Formula; System; Theory; Remark; Result
clean Mo(110); "surface Mo atom (bonded to 10 Mo, and to C and S of the adsorbate; 0.1 Å above the adsorbate-free surface's top heavy atom) beside reacted COS (split into CO (on Mo) and S (on Mo)), at a coverage of 0.89/nm²"; r2SCAN on r2SCAN+rVV10 geometries; other products may be lower; "Bader effective charge of molybdenum in the ground state 0.29 e; Mo Bader charge (core-hole state, incl. hole charge) -0.14 e"
bare (001) surface of C54-TiSi2; Mo atom (bonded to 2 O and 2 Cl, and to 2 Si and Ti of the surface) of intact adsorbed MoO2Cl2, at a coverage of 0.64/nm²; r2SCAN on r2SCAN+rVV10 geometries; "the thin slab distorts; the surface is metastable, as it has a lower form; partly dissociated, with a bond stretched by over 18%; at best metastable, as a reacted form is lower"; "Bader effective charge of molybdenum in the ground state 0.95 e; Mo Bader charge (core-hole state, incl. hole charge) 0.57 e; adsorbate Bader electron gain in the core-hole state (overstates charge transfer) 1.23"